4H-SiC (P63mc), O on C's site next to Ti on Si's site, 4H polytype, charge +1, spin 1/2, on the hexagonal site of C and the quasi-cubic site of Si, about Cs symmetry, nucleus: Si with 4 C at 1.86 to 1.91 Å, 3.24 Å from the atom with the most spin by DFT-HSE06 (remark: the isotropic part lacks core polarization) -> ²⁹Si A-tensor principal component of least magnitude -38.6 MHz, middle principal silicon-29 HFC value by magnitude -38.7 MHz, silicon-29 hyperfine interaction along the principal axis of strongest coupling -43.8 MHz
C<sub>6</sub>H<sub>15</sub>NO<sub>3</sub> binding to [Al(H<sub>2</sub>O)<sub>6</sub>]³⁺ in water (giving [Al(C<sub>6</sub>H<sub>15</sub>NO<sub>3</sub>)(H<sub>2</sub>O)<sub>5</sub>]³⁺ + H<sub>2</sub>O), ligand, in any protonation state: triethanolamine by PBE0-D3(BJ)/SMD//B3LYP-D4 with no outer waters (remark: the same calculation in ωB97M-V/SMD missed its lab check; the method's mean absolute error on like measurements is 10.0 log units) -> log10 K<sub>assoc</sub> at T = 25 °C 14.4
amorphous Ga-Zn-O with Ga:Zn = 1:1, Zn atom (bonded to 4 O; 3.42 Å from the defect) at an O vacancy holding two H (charge 0; as two H on metals; the missing O was bonded to 1 Ga and 2 Zn; nearest metals Ga at 1.8 Å, Zn at 2.0 Å, Zn at 2.1 Å, Zn at 2.8 Å and Zn at 3.7 Å) by DFT-r2SCAN (remark: not checked against measurements; a learned potential made the glass; with the core hole its sign may differ) -> initial-state Zn 1s core-level binding energy shift relative to the Zn average in the defect-free film -0.16 eV, change in the atom's initial-state Zn 1s binding energy on introducing the defect 0.03 eV
amorphous InGaZnO<sub>4</sub> (a-InGaZnO<sub>4</sub>), metal with a share of the trapped electrons at an O vacancy holding one H (charge -1; with two electrons trapped on metals) by r²SCAN ΔSCF (remark: not checked against measurements; a learned potential made the glass; some sites may ionize in a larger cell; some sites aren't minima in HSE06; some sites include a lasting rearrangement of the glass; most sites are probably less stable than at charge +1) -> Ga 2p ΔBE spread (1σ over the 36 selected sites that are Ga) 0.27 eV